DFT results

Calculations on the band of the bend of OH bonded to Hf and Si (one mode per cell) at the reacting site after the step Hf-O-H* + Hf(NMe2)4 → Hf-O-Hf(NMe2)3* + HNMe2 (earlier: HfCl4 binds at O-H and loses Cl as HCl, then H2O replaces the grafted group's Cl with OH, releasing HCl (three times)) on (101) surface of α-cristobalite SiO2 with 4.9 Q³ silanols/nm² (1.6 nm² surface cell) with r2SCAN+rVV10 (remark: such values missed their lab check in r2SCAN+rVV10; the product may have lower forms) yield a harmonic wavenumber of 999 cm^-1.